Simulation summary

[r²SCAN] V2SSe2Te in P3m1: near-Fermi-level density of states (DOS, window half-width ≈ 0.2 eV) = 0.545 states/eV per atom, degree of spin polarisation around EF = 80.44 %, maximum local spin moment = 1.420 μ_B
[HSE06] Ba2CuAgGe6 in Amm2: near-Fermi-level density of states (DOS, window half-width ≈ 0.2 eV) = 0.189 states/eV per atom
[HSE06] VPd3Au2 in Cmmm (remark: not the ground state): near-Fermi-level density of states (DOS, window half-width ≈ 0.2 eV) = 0.275 states/eV per atom, degree of spin polarisation around EF = 18.16 %, maximum local spin moment = 2.444 μ_B
[optB88-vdW] TaMoPd2 in Cmmm: near-Fermi-level density of states (DOS, window half-width ≈ 0.2 eV) = 0.702 states/eV per atom, Fermi velocity averaged over the Fermi surface = 4.155 10⁵ m/s